* Ba2PuO2(AsO4)2 (C2/m): r2SCAN+U magnitude of m_s(Pu) with SOC 1.55 Bohr magnetons, total spin moment (SOC included) 1.92 μB per formula unit
* C5H8N4O2 (Pca21): r2SCAN with spin–orbit coupling valence-band spin splitting Δ_v 0.00 meV, spin splitting of the conduction band 0.00 meV